Computed values

Task: estimate the PBE result for Sc2AlGaSiO8 (No. 8) (remark: doubtful: it includes the strain energy of another functional's geometry).
Answer: mixing enthalpy with respect to C2/m Sc2Ga2SiO8 and C2/m Sc2Al2SiO8 3.297 meV/atom